Relaxed structures from a DFT study of Si on Al's site near the interface of amorphous Al2O3 on amorphous SiO2

They can include metastable forms and reference structures, such as a clean host or a free molecule. Learned potentials proposed many of the starting structures, and made any amorphous part.

A periodic cell (Al51O148Si36, charge +1), relaxed in r2SCAN:
235
Lattice="11 0 0 0 11 0 0 0 24.3453" pbc="T T T"
Al 5.413 1.092 0.047
Al 2.474 2.859 0.013
Al 1.867 9.218 0.003
O 0.906 2.07 0.241
O 3.818 9.021 0.25
Si 7.008 7.5 0.257
O 4.133 2.243 0.362
Si 8.779 5.258 0.384
O 3.037 6.154 0.361
Al 5.891 4.885 0.597
Al 10.481 2.935 0.83
O 2.235 10.837 0.795
Al 0.516 0.522 1.094
O 7.559 4.436 1.139
O 5.98 6.604 1.203
Al 9.841 7.836 1.178
O 8.057 8.364 1.208
O 9.736 1.435 1.368
O 9.462 6.117 1.621
O 1.719 8.293 1.567
Al 3.708 10.259 1.58
O 5.1 0.364 1.726
O 2.582 3.498 1.7
Al 2.342 6.636 1.848
Al 4.159 2.897 2.075
O 5.369 4.119 2.088
O 10.873 3.598 2.436
Al 8.549 1.241 2.628
O 10.447 8.622 2.593
O 1.172 5.64 2.746
O 7.495 10.831 2.725
O 0.523 0.074 2.833
Al 7.437 9.083 2.82
Al 10.274 5.23 2.921
Al 5.374 6.871 2.922
Al 1.179 9.385 2.934
O 7.08 2.287 2.999
Al 1.544 3.84 3.041
Al 7.08 4.155 2.963
O 5.808 8.536 2.971
Al 5.994 0.852 3.212
O 3.608 6.639 3.2
O 3.047 9.964 3.172
O 4.31 2.093 3.683
O 8.702 4.445 3.673
O 6.309 5.666 3.911
O 1.687 2.161 3.976
O 8.376 8.336 4.086
O 9.374 1.253 4.158
Al 0.185 1.196 4.297
O 2.776 4.161 4.331
O 10.202 6.261 4.316
Al 10.2 8.002 4.308
O 0.976 8.563 4.497
Al 3.054 5.849 4.741
Al 3.867 10.355 4.652
O 5.559 10.905 4.661
Si 3.106 2.44 4.853
Al 9.123 5.169 5.309
O 2.97 0.649 5.514
O 10.796 2.697 5.555
O 3.573 8.869 5.582
O 0.239 10.896 5.593
Al 9.054 2.073 5.698
Al 6.204 5.954 5.732
O 4.391 5.748 5.826
Al 7.917 8.173 5.802
Al 1.887 8.34 5.947
O 8.023 6.353 6.043
O 1.996 6.594 6.085
O 6.124 7.741 6.146
O 8.03 9.959 6.128
Al 6.61 0.002 6.154
O 7.025 1.68 6.245
O 8.496 3.682 6.175
O 9.874 8.275 6.178
O 3.521 2.944 6.385
Al 1.649 0.145 6.606
O 10.396 5.321 6.629
Al 9.767 10.259 6.582
Al 4.759 8.588 6.841
O 6.07 4.533 6.913
O 9.418 1.01 7.035
Al 10.936 3.692 6.983
Al 7.132 3.19 7.135
Al 4.309 4.48 7.182
O 5.625 10.076 7.229
O 1.763 9.501 7.335
O 1.547 4.087 7.576
Al 9.82 6.755 7.563
Al 1.778 5.824 7.741
O 1.339 1.37 7.795
Al 2.507 2.727 8.305
O 3.464 5.674 8.338
O 10.277 10.261 8.31
O 10.164 2.983 8.432
O 0.451 6.857 8.404
Al 10.557 1.161 8.458
O 8.797 8.004 8.504
O 4.045 8.726 8.48
O 4.287 3.294 8.707
O 8.733 5.562 8.695
O 7.319 3.217 8.92
Al 2.475 9.374 9.005
Al 5.763 9.552 8.975
Al 9 9.568 9.304
O 7.383 10.289 9.333
Al 8.993 3.925 9.358
Al 7.761 6.881 9.359
O 6.238 7.818 9.543
O 5.106 0.046 9.706
Al 5.736 3.525 9.764
O 1.913 2.705 9.979
O 2.482 10.848 9.965
O 1.698 5.416 10.204
Al 3.604 5.358 10.18
Al 0.656 6.854 10.187
O 10.873 0.929 10.267
O 5.484 5.177 10.297
O 1.885 8.187 10.253
Al 6.708 0.563 10.518
Al 1.618 1.2 10.873
O 8.322 1.17 10.927
O 9.836 4.077 10.89
O 9.508 9.793 10.933
O 5.894 2.333 11.07
O 7.742 6.602 11.089
O 3.983 6.873 11.08
Al 5.839 6.897 11.146
O 10.259 7.184 11.097
Al 4.06 10.801 11.113
Si 9.66 0.341 11.283
Al 1.443 3.922 11.307
Si 2.899 7.974 11.6
O 3.289 4.135 11.658
O 3.652 9.309 11.878
O 5.815 10.869 11.94
O 3.109 0.955 12.081
O 7.605 3.91 12.132
Si 9.019 6.991 12.098
O 0.939 2.32 12.237
Si 9.179 4.221 12.372
Si 6.435 2.921 12.548
O 0.882 4.899 12.663
O 1.949 7.335 12.71
O 5.987 7.747 12.676
O 10.175 0.576 12.796
O 9.249 5.689 13.017
O 8.544 8.173 13.079
O 5.327 3.868 13.254
Si 3.718 4.024 13.252
Si 10.782 1.976 13.366
O 9.696 3.139 13.419
Si 6.104 0.206 13.501
O 6.856 1.661 13.479
Si 1.639 5.965 13.57
Si 3.263 1.099 13.721
Si 7.046 8.351 13.726
O 3.153 2.69 13.998
O 3.099 5.321 14.003
O 6.9 9.956 14.088
O 4.671 0.472 14.194
O 2.146 0.232 14.481
O 0.72 6.442 14.782
O 0.189 1.782 14.905
O 6.946 7.601 15.152
Si 1.076 0.647 15.632
O 0.214 10.389 16.102
Si 0.026 6.508 16.223
O 9.839 5.412 16.398
O 10.418 7.981 16.509
Si 6.86 7.781 16.752
O 1.84 1.27 16.89
O 7.16 9.371 17.073
O 1.178 6.223 17.301
O 5.41 7.288 17.265
Si 10.723 9.374 17.264
O 7.812 6.683 17.46
O 8.14 1.161 17.558
Si 8.842 5.471 17.685
O 1.742 3.69 17.822
O 8.168 3.974 17.88
O 3.229 8.348 17.945
Si 7.943 10.531 17.933
O 9.442 9.967 18.031
Si 1.937 2.151 18.222
Si 1.901 5.22 18.315
O 3.451 5.686 18.303
Si 4.232 7.122 18.326
O 0.799 9.195 18.441
Si 8.088 2.488 18.561
O 3.398 1.94 18.893
O 9.734 5.993 18.942
Si 2.265 9.035 19.042
O 0.868 1.579 19.331
O 7.12 10.589 19.326
O 6.728 2.22 19.433
O 2.84 10.46 19.495
O 9.271 2.479 19.696
O 1.14 5.301 19.756
O 4.709 7.273 19.884
Si 3.46 0.823 20.068
Si 6.497 0.798 20.2
Si 10.665 5.776 20.245
O 2.283 8.044 20.325
O 4.951 0.592 20.523
Si 0.929 1.387 20.954
Si 9.632 3.147 21.138
O 9.813 4.721 21.108
Si 3.632 7.545 21.081
O 2.522 1.345 21.315
O 10.842 6.991 21.27
O 0.301 0.046 21.61
O 7.189 0.698 21.636
O 0.066 2.566 21.627
O 3.358 6.277 22.014
O 4.229 8.764 21.961
O 8.462 2.874 22.221
O 9.833 9.086 22.307
Si 10.934 7.893 22.58
Si 7.917 1.479 22.818
Si 10.332 10.523 22.796
O 1.428 8.455 22.874
O 9.191 0.564 23.192
O 2.49 4.078 23.182
Si 3.448 5.363 23.344
Si 4.848 9.276 23.324
O 5.066 10.84 23.314
O 5.003 4.881 23.517
O 6.233 8.462 23.625
O 7.883 6.329 23.859
O 10.454 7.293 24.013
O 6.981 1.735 24.107
O 9.828 4.201 24.206
O 0.064 10.238 24.271

A periodic cell (Al51O148Si36, charge +2, net moment 1 μB), relaxed in r2SCAN:
235
Lattice="11 0 0 0 11 0 0 0 24.3453" pbc="T T T"
Al 2.485 2.87 0.016
O 3.812 9.031 0.226
O 0.922 2.094 0.271
O 4.133 2.216 0.324
O 3.115 6.185 0.337
Si 7.007 7.495 0.262
Si 8.776 5.261 0.375
Al 5.9 4.879 0.595
Al 10.467 2.921 0.819
O 2.255 10.871 0.796
Al 0.539 0.535 1.106
O 7.567 4.429 1.139
O 5.976 6.6 1.216
Al 9.85 7.836 1.189
O 8.054 8.347 1.228
O 9.763 1.409 1.379
O 1.719 8.336 1.544
Al 3.724 10.263 1.547
O 9.44 6.119 1.627
O 5.14 0.338 1.681
O 2.638 3.48 1.753
Al 2.395 6.707 1.784
Al 4.213 2.826 2.019
O 5.382 4.079 2.082
O 10.857 3.56 2.456
O 1.111 5.661 2.486
Al 8.579 1.206 2.637
O 10.458 8.637 2.608
O 7.529 10.792 2.725
Al 7.449 9.047 2.843
O 0.595 0.111 2.865
Al 10.216 5.196 2.913
Al 5.365 6.858 2.929
Al 1.196 9.388 2.942
O 7.109 2.253 2.993
Al 1.512 3.81 3.012
Al 7.083 4.127 2.953
O 5.805 8.525 3.039
Al 6.036 0.799 3.179
O 3.579 6.698 3.198
O 3.091 9.934 3.153
O 4.369 1.972 3.601
O 8.696 4.435 3.676
O 6.304 5.646 3.895
O 1.822 2.216 4.024
O 8.39 8.301 4.107
O 9.405 1.214 4.168
Al 0.219 1.221 4.323
O 10.244 6.23 4.303
Al 10.219 7.974 4.311
O 1.943 4.79 4.372
O 1.027 8.515 4.493
Al 3.987 10.142 4.61
O 5.604 10.859 4.65
Si 3.25 2.053 4.831
Al 2.96 6.12 4.83
Al 9.144 5.152 5.317
O 3.074 0.51 5.516
O 10.823 2.665 5.536
O 3.561 8.767 5.612
O 0.313 10.89 5.601
Al 9.063 2.049 5.698
Al 6.193 5.928 5.709
O 4.35 5.734 5.758
Al 7.926 8.143 5.825
O 3.608 3.059 6.005
O 8.034 6.331 6.036
Al 1.811 8.398 6.041
O 7.038 1.643 6.243
O 8.498 3.657 6.151
O 6.119 7.7 6.166
O 9.933 8.275 6.173
O 8.048 9.924 6.158
Al 6.626 10.961 6.172
O 2.009 6.708 6.3
Al 1.687 0.15 6.648
O 10.409 5.295 6.639
Al 9.794 10.236 6.588
O 6.037 4.504 6.861
Al 4.745 8.514 6.896
O 9.454 0.99 7.025
Al 0.008 3.68 6.953
Al 7.122 3.177 7.098
Al 4.261 4.435 7.079
O 5.605 10.031 7.217
O 1.783 9.552 7.4
O 1.63 4.066 7.563
Al 9.829 6.715 7.595
O 1.385 1.396 7.801
Al 1.805 5.818 7.892
O 10.288 10.252 8.321
Al 2.465 2.731 8.447
O 10.2 2.982 8.406
O 3.526 5.613 8.356
Al 10.558 1.154 8.471
O 0.418 6.844 8.462
O 8.784 7.994 8.482
O 4.034 8.713 8.522
O 4.263 3.167 8.563
O 8.728 5.548 8.699
O 7.314 3.207 8.878
Al 5.755 9.547 8.983
Al 2.485 9.393 9.067
Al 9.003 3.905 9.344
Al 8.991 9.559 9.298
O 7.375 10.288 9.315
Al 7.754 6.872 9.354
O 6.232 7.809 9.534
O 5.094 0.043 9.698
Al 5.707 3.496 9.689
O 2.472 10.88 9.997
O 1.872 2.712 10.061
O 1.703 5.426 10.15
Al 3.617 5.374 10.21
Al 0.643 6.87 10.235
O 10.87 0.932 10.28
O 5.46 5.135 10.27
O 1.884 8.19 10.284
Al 6.699 0.569 10.504
O 8.316 1.18 10.898
O 9.865 4.067 10.878
O 9.488 9.797 10.928
Al 1.595 1.197 10.953
O 5.864 2.333 11.022
O 7.726 6.602 11.086
O 3.993 6.879 11.102
O 10.238 7.194 11.118
Al 4.067 10.832 11.13
Al 5.846 6.907 11.154
Si 9.642 0.343 11.283
Al 1.404 3.943 11.341
Si 2.913 7.988 11.626
O 3.255 4.161 11.666
O 3.665 9.326 11.869
O 5.809 10.891 11.935
O 7.604 3.897 12.044
O 3.103 0.97 12.108
Si 8.996 6.99 12.112
O 0.918 2.335 12.291
Si 9.166 4.213 12.351
Si 6.416 2.941 12.496
O 0.855 4.97 12.642
O 1.959 7.364 12.735
O 5.987 7.774 12.671
O 10.15 0.577 12.797
O 9.214 5.674 13.01
O 8.539 8.18 13.082
O 5.327 3.911 13.201
Si 3.716 4.046 13.255
O 6.835 1.695 13.445
Si 10.743 1.972 13.397
O 9.659 3.138 13.416
Si 6.104 0.231 13.498
Si 1.627 5.995 13.589
Si 7.044 8.375 13.73
Si 3.265 1.117 13.751
O 3.177 2.712 14.012
O 3.08 5.332 14.01
O 6.912 9.985 14.074
O 4.673 0.478 14.203
O 2.133 0.262 14.494
O 0.695 6.464 14.788
O 0.143 1.773 14.933
O 6.944 7.621 15.147
Si 1.061 0.655 15.654
O 0.216 10.386 16.121
Si 0.006 6.521 16.236
O 9.819 5.425 16.399
O 10.402 7.992 16.532
Si 6.853 7.797 16.749
O 1.836 1.287 16.897
O 7.156 9.386 17.066
O 5.392 7.307 17.232
O 1.166 6.226 17.298
Si 10.714 9.383 17.288
O 7.795 6.696 17.465
O 8.131 1.174 17.562
Si 8.823 5.481 17.688
O 1.733 3.698 17.84
O 8.149 3.986 17.88
O 3.214 8.359 17.938
Si 7.933 10.544 17.934
O 9.432 9.982 18.047
Si 1.934 2.159 18.234
Si 1.895 5.232 18.316
O 3.444 5.696 18.288
Si 4.224 7.133 18.3
O 0.789 9.207 18.467
Si 8.081 2.501 18.562
O 3.393 1.944 18.905
O 9.718 5.995 18.947
Si 2.262 9.04 19.049
O 0.864 1.577 19.338
O 7.098 10.596 19.321
O 6.729 2.231 19.446
O 2.848 10.458 19.515
O 9.274 2.501 19.691
O 1.138 5.328 19.759
O 4.721 7.277 19.854
Si 3.46 0.828 20.081
Si 6.495 0.807 20.202
Si 10.659 5.792 20.243
O 2.288 8.035 20.323
O 4.952 0.616 20.548
Si 0.925 1.385 20.957
Si 9.638 3.16 21.133
O 9.832 4.732 21.124
Si 3.647 7.531 21.051
O 2.516 1.347 21.329
O 10.819 7.014 21.266
O 0.299 0.039 21.609
O 7.212 0.695 21.631
O 0.061 2.559 21.637
O 4.243 8.739 21.946
O 3.39 6.255 21.984
O 8.467 2.89 22.221
O 9.814 9.094 22.349
Si 10.921 7.896 22.585
Si 7.93 1.491 22.806
Si 10.332 10.535 22.801
O 1.417 8.456 22.874
O 9.207 0.589 23.21
O 2.487 4.105 23.212
Si 3.483 5.364 23.32
Si 4.852 9.266 23.301
O 5.069 10.829 23.273
O 5.025 4.851 23.51
O 6.234 8.464 23.64
O 7.872 6.324 23.857
O 10.452 7.285 24.023
O 6.989 1.743 24.096
O 9.837 4.206 24.219
Al 5.429 1.076 24.341
Al 1.855 9.265 24.321
O 0.091 10.26 24.274

A periodic cell (Al51O148Si36, charge +2, net moment 1 μB), relaxed in r2SCAN:
235
Lattice="11 0 0 0 11 0 0 0 24.3453" pbc="T T T"
Al 5.367 1.016 0.141
Al 2.496 2.9 0.124
Al 2.408 8.393 0.05
O 2.881 6.341 0.216
Si 7.124 7.392 0.252
O 1.048 1.938 0.368
Si 8.905 5.142 0.422
O 4.211 8.693 0.383
O 4.066 2.151 0.507
Al 6.004 4.791 0.593
O 2.401 10.286 0.6
Al 0.9 0.201 0.76
Al 10.521 2.792 0.841
O 9.443 1.528 1.187
O 7.661 4.341 1.168
O 6.066 6.522 1.191
Al 9.856 7.768 1.231
O 8.091 8.288 1.253
O 9.578 6.032 1.647
Al 3.855 10.013 1.611
O 1.855 7.99 1.701
O 5.122 0.249 1.787
O 2.63 3.668 1.777
Al 2.393 6.323 1.946
O 5.444 4.061 2.087
Al 4.167 2.921 2.176
O 10.925 3.521 2.413
O 0.659 10.882 2.524
Al 8.523 1.256 2.579
O 10.515 8.546 2.607
Al 7.426 9.064 2.83
O 7.518 10.813 2.789
Al 5.437 6.777 2.921
Al 1.268 9.185 2.886
Al 7.129 4.098 3.007
Al 10.319 5.134 2.998
O 1.215 5.522 2.996
O 5.8 8.47 2.955
O 7.081 2.249 3.131
Al 1.514 3.695 3.179
O 3.692 6.413 3.198
O 3.079 9.863 3.179
Al 5.993 0.806 3.279
O 4.323 2.043 3.732
O 8.762 4.383 3.698
Al 0.327 0.857 3.944
O 6.373 5.602 3.925
O 9.617 1.35 3.976
O 1.698 2.001 3.975
O 8.388 8.356 4.095
O 10.171 6.254 4.337
Al 10.202 7.991 4.337
O 2.779 4.007 4.434
O 0.994 8.518 4.518
Al 3.88 10.265 4.677
O 5.553 10.834 4.694
Al 3.017 5.735 4.786
Si 3.124 2.333 4.935
Al 9.429 2.342 5.437
O 10.903 3.284 5.408
Al 9.133 5.176 5.365
O 2.997 0.59 5.531
O 0.273 10.876 5.453
O 3.553 8.813 5.63
O 4.401 5.658 5.811
Al 6.223 5.921 5.754
Al 7.886 8.197 5.808
O 8.01 6.375 6.026
Al 1.87 8.302 5.99
O 8.408 3.629 6.07
O 6.093 7.709 6.138
O 7.987 10.017 6.116
Al 6.522 0.011 6.246
O 2.017 6.562 6.156
O 9.86 8.338 6.182
O 3.502 2.86 6.491
Al 9.714 10.386 6.459
Al 1.619 0.141 6.578
O 6.593 1.654 6.594
O 10.326 5.454 6.726
O 9.527 1.199 6.753
Al 4.729 8.505 6.897
Al 0.029 3.901 7.024
O 6.115 4.565 6.99
Al 7.136 3.152 7.16
Al 4.356 4.493 7.232
O 1.706 9.519 7.347
O 5.601 9.975 7.263
O 1.629 4.188 7.633
Al 9.839 6.898 7.616
O 1.303 1.432 7.7
Al 1.872 5.907 7.903
O 10.147 10.45 8.2
Al 10.536 1.288 8.349
Al 2.555 2.743 8.255
O 10.168 3.093 8.371
O 3.588 5.778 8.368
O 0.483 6.974 8.443
O 8.765 8.104 8.506
O 3.987 8.714 8.524
O 4.303 3.39 8.772
O 8.752 5.679 8.751
O 7.379 3.294 8.951
Al 2.436 9.395 9.021
Al 5.71 9.581 9.007
Al 8.941 9.692 9.23
Al 9.008 4.025 9.348
O 7.326 10.363 9.325
Al 7.755 6.975 9.397
O 6.219 7.882 9.601
O 5.056 0.092 9.706
Al 5.795 3.602 9.771
O 1.923 2.73 9.929
O 2.44 10.873 9.964
O 1.736 5.475 10.118
O 10.851 1.017 10.185
Al 3.68 5.397 10.193
Al 0.665 6.912 10.231
O 1.89 8.231 10.316
O 5.542 5.24 10.357
Al 6.666 0.637 10.503
Al 1.598 1.245 10.836
O 9.512 9.865 10.849
O 8.302 1.218 10.892
O 9.847 4.137 10.883
O 5.904 2.39 11.067
O 7.757 6.705 11.131
O 3.997 6.903 11.148
O 10.282 7.262 11.148
Al 4.038 10.844 11.118
Si 9.66 0.419 11.212
Al 1.464 3.96 11.243
Al 5.856 6.952 11.212
O 3.287 4.174 11.641
Si 2.917 8.019 11.646
O 3.679 9.353 11.906
O 5.814 10.923 11.936
O 3.089 1 12.065
O 7.613 3.968 12.146
Si 9.035 7.065 12.138
O 0.935 2.384 12.197
Si 9.189 4.279 12.368
Si 6.438 2.977 12.549
O 0.888 5.007 12.553
O 10.184 0.626 12.722
O 1.967 7.408 12.776
O 6.024 7.784 12.761
O 9.258 5.743 13.03
O 8.576 8.248 13.127
Si 3.706 4.048 13.241
Si 10.784 2.013 13.329
O 5.315 3.909 13.251
O 9.725 3.2 13.409
Si 6.104 0.268 13.495
O 6.862 1.719 13.476
Si 1.63 6.004 13.559
Si 3.25 1.128 13.705
Si 7.085 8.433 13.79
O 3.129 2.719 13.983
O 3.068 5.331 13.999
O 6.912 10.037 14.108
O 4.666 0.525 14.182
O 2.141 0.236 14.449
O 0.666 6.395 14.767
O 0.162 1.757 14.866
O 7.026 7.738 15.247
Si 1.071 0.644 15.601
O 0.254 10.378 16.131
Si 10.982 6.527 16.207
O 9.804 5.434 16.448
O 10.339 7.999 16.43
O 1.838 1.312 16.831
Si 6.869 7.859 16.845
Si 10.691 9.35 17.244
O 1.144 6.297 17.294
O 5.407 7.3 17.257
O 7.094 9.431 17.297
O 8.148 1.199 17.605
O 7.808 6.744 17.552
O 1.726 3.754 17.673
Si 8.836 5.52 17.751
O 3.212 8.334 17.934
O 8.177 4.025 17.957
O 9.45 9.992 18.036
Si 1.885 2.23 18.135
Si 7.967 10.598 18.072
Si 1.875 5.248 18.257
O 3.43 5.701 18.288
Si 4.226 7.122 18.312
O 0.717 8.995 18.43
Si 8.004 2.529 18.589
O 3.313 2.008 18.871
O 9.737 6.051 19.002
Si 2.202 9.002 18.997
O 0.757 1.737 19.225
O 6.529 2.289 19.254
O 2.617 10.517 19.277
O 7.299 10.767 19.555
O 1.128 5.238 19.709
O 9.063 2.448 19.847
Si 3.34 0.785 19.934
O 4.723 7.283 19.865
O 4.84 0.389 20.243
Si 6.341 0.94 20.157
Si 10.688 5.739 20.274
O 2.328 8.116 20.355
Si 0.817 1.404 20.822
O 9.759 4.706 21.098
Si 3.662 7.531 21.07
O 2.397 1.226 21.21
Si 9.583 3.135 21.228
O 10.974 0.121 21.326
O 10.993 6.849 21.377
O 0.071 2.598 21.617
O 6.635 1.322 21.676
O 3.376 6.206 21.939
O 4.279 8.645 22.073
O 9.926 8.986 22.129
O 8.558 2.848 22.442
Si 0.02 7.872 22.605
Si 10.11 10.523 22.573
O 8.685 0.241 22.775
Si 7.715 1.524 22.838
O 1.523 8.353 22.938
O 2.471 4.079 23.256
Si 3.427 5.364 23.31
Si 5.064 9.136 23.36
O 5.159 10.707 23.422
O 6.47 8.336 23.505
O 4.949 4.887 23.624
O 8.002 6.206 23.889
O 10.467 7.369 24.04
O 10.831 10.485 24.002
O 6.884 1.765 24.204
O 10.015 4.162 24.23

A periodic cell (Al51O148Si36, charge +3), relaxed in r2SCAN:
235
Lattice="11 0 0 0 11 0 0 0 24.3453" pbc="T T T"
Al 5.417 1.095 0.046
Al 2.476 2.842 0.016
O 0.904 2.066 0.23
O 3.817 9.015 0.243
Si 7.009 7.496 0.254
O 4.139 2.25 0.357
Si 8.778 5.252 0.381
O 3.011 6.136 0.359
Al 5.894 4.88 0.597
Al 10.482 2.933 0.822
O 2.239 10.838 0.789
Al 0.516 0.519 1.087
O 7.561 4.433 1.143
O 5.977 6.6 1.2
Al 9.839 7.841 1.173
O 8.057 8.361 1.205
O 9.744 1.429 1.363
O 9.469 6.118 1.611
O 1.718 8.291 1.558
Al 3.711 10.259 1.576
O 5.098 0.37 1.725
O 2.578 3.49 1.698
Al 2.34 6.643 1.859
Al 4.158 2.894 2.076
O 5.367 4.117 2.088
O 10.87 3.602 2.43
Al 8.55 1.236 2.615
O 10.449 8.625 2.586
O 1.168 5.641 2.749
O 7.495 10.83 2.718
O 0.531 0.071 2.829
Al 7.439 9.082 2.815
Al 10.282 5.235 2.908
Al 5.378 6.872 2.921
Al 1.189 9.382 2.929
O 7.086 2.288 3.007
Al 1.543 3.837 3.04
Al 7.072 4.151 2.96
O 5.81 8.536 2.973
Al 6 0.847 3.207
O 3.611 6.637 3.197
O 3.051 9.962 3.169
O 4.298 2.093 3.686
O 8.703 4.454 3.674
O 6.316 5.665 3.915
O 1.664 2.174 3.997
O 9.376 1.25 4.148
O 8.38 8.345 4.091
Al 0.182 1.169 4.292
O 2.776 4.162 4.33
O 10.19 6.267 4.308
Al 10.203 8.013 4.3
O 0.98 8.555 4.49
Al 3.871 10.361 4.647
Al 3.06 5.848 4.741
O 5.566 10.916 4.666
Si 3.102 2.443 4.859
Al 9.117 5.176 5.311
O 2.973 0.658 5.51
O 10.785 2.659 5.589
O 3.571 8.882 5.587
O 0.257 10.874 5.587
Al 9.007 2.064 5.678
Al 6.205 5.96 5.737
O 4.393 5.753 5.832
Al 7.916 8.18 5.805
Al 1.888 8.342 5.945
O 8.03 6.362 6.056
O 1.996 6.594 6.077
O 6.127 7.749 6.14
O 8.047 9.968 6.137
O 8.501 3.687 6.172
O 9.887 8.28 6.179
Al 6.617 10.998 6.153
O 7.085 1.672 6.257
O 3.513 2.949 6.394
Al 1.663 0.144 6.606
O 10.4 5.319 6.618
Al 9.796 10.227 6.57
Al 4.762 8.596 6.84
O 6.072 4.533 6.913
O 9.491 1.011 6.999
Al 10.92 3.686 7.002
Al 7.141 3.202 7.145
Al 4.311 4.482 7.187
O 5.636 10.081 7.234
O 1.753 9.499 7.343
O 1.532 4.083 7.585
Al 9.818 6.753 7.563
Al 1.772 5.822 7.723
O 1.347 1.363 7.799
Al 2.513 2.729 8.303
O 3.451 5.672 8.341
O 10.246 10.28 8.32
O 10.151 2.97 8.446
O 0.449 6.849 8.402
Al 10.587 1.165 8.475
O 8.798 8.003 8.505
O 4.049 8.732 8.48
O 4.288 3.299 8.713
O 8.742 5.557 8.698
O 7.32 3.217 8.927
Al 2.479 9.375 9.008
Al 5.755 9.555 8.98
Al 8.982 9.563 9.312
Al 8.99 3.922 9.377
Al 7.758 6.876 9.352
O 7.375 10.283 9.356
O 6.235 7.814 9.535
O 5.104 0.054 9.711
Al 5.734 3.524 9.77
O 1.913 2.699 9.979
O 2.485 10.844 9.976
O 1.693 5.416 10.22
Al 3.602 5.353 10.184
Al 0.654 6.857 10.183
O 10.887 0.92 10.282
O 5.484 5.179 10.297
O 1.886 8.186 10.255
Al 6.699 0.572 10.53
Al 1.634 1.199 10.887
O 8.328 1.169 10.919
O 9.842 4.08 10.902
O 9.501 9.799 10.944
O 5.9 2.337 11.078
O 7.742 6.612 11.088
O 3.98 6.868 11.087
Al 5.833 6.892 11.132
O 10.26 7.203 11.099
Al 4.064 10.805 11.12
Si 9.668 0.354 11.295
Al 1.444 3.912 11.3
Si 2.902 7.978 11.599
O 3.284 4.132 11.663
O 3.668 9.305 11.879
O 5.816 10.875 11.951
O 3.112 0.957 12.088
O 7.61 3.915 12.139
Si 9.018 7 12.097
O 0.939 2.334 12.245
Si 9.18 4.229 12.383
Si 6.436 2.93 12.558
O 0.877 4.932 12.639
O 1.953 7.351 12.72
O 5.999 7.763 12.659
O 10.17 0.592 12.808
O 9.253 5.703 13.019
O 8.542 8.183 13.083
O 5.327 3.879 13.258
Si 3.718 4.02 13.256
Si 10.785 1.988 13.382
O 9.711 3.163 13.438
Si 6.104 0.22 13.512
O 6.861 1.67 13.486
Si 1.646 5.984 13.571
Si 3.264 1.099 13.73
Si 7.045 8.373 13.723
O 3.151 2.691 14.005
O 3.087 5.316 14.007
O 6.903 9.967 14.097
O 4.673 0.477 14.207
O 2.143 0.226 14.476
O 0.7 6.441 14.769
O 0.197 1.789 14.918
O 6.916 7.606 15.143
Si 1.079 0.641 15.63
O 0.204 10.387 16.095
Si 0.024 6.507 16.215
O 9.836 5.41 16.398
O 10.418 7.976 16.516
Si 6.853 7.789 16.744
O 1.852 1.244 16.893
O 7.161 9.371 17.068
O 1.186 6.207 17.278
O 5.405 7.311 17.286
Si 10.719 9.378 17.257
O 7.797 6.668 17.428
O 8.14 1.157 17.557
Si 8.831 5.457 17.679
O 1.728 3.673 17.816
O 8.158 3.969 17.874
Si 7.94 10.536 17.935
O 3.2 8.313 17.953
O 9.432 9.952 18.028
Si 1.938 2.134 18.217
Si 1.895 5.2 18.298
O 3.452 5.663 18.293
Si 4.221 7.098 18.335
O 0.796 9.207 18.439
Si 8.083 2.482 18.558
O 3.399 1.944 18.896
O 9.714 5.993 18.935
Si 2.256 9.047 19.046
O 0.87 1.563 19.327
O 7.11 10.581 19.323
O 6.731 2.213 19.436
O 2.862 10.458 19.484
O 9.273 2.484 19.686
O 1.132 5.308 19.734
O 4.686 7.251 19.893
Si 3.467 0.831 20.071
Si 6.498 0.793 20.204
Si 10.657 5.778 20.234
O 2.273 8.056 20.334
O 4.954 0.592 20.534
Si 0.927 1.385 20.95
Si 9.632 3.145 21.132
O 9.808 4.721 21.095
Si 3.622 7.551 21.096
O 2.52 1.336 21.316
O 10.842 6.992 21.254
O 0.296 0.048 21.605
O 7.199 0.693 21.635
O 0.07 2.572 21.617
O 3.337 6.28 22.021
O 4.229 8.769 21.959
O 8.466 2.869 22.216
O 9.835 9.088 22.291
Si 10.929 7.893 22.563
Si 7.92 1.477 22.822
Si 10.33 10.525 22.793
O 1.433 8.438 22.865
O 9.191 0.561 23.2
O 2.49 4.072 23.181
Si 3.447 5.359 23.342
Si 4.855 9.276 23.325
O 5.07 10.84 23.316
O 4.998 4.888 23.517
O 6.233 8.456 23.617
O 7.886 6.326 23.856
O 10.459 7.304 24.002
O 6.984 1.74 24.108
O 9.827 4.197 24.198
Al 1.866 9.224 24.342
O 0.073 10.229 24.261
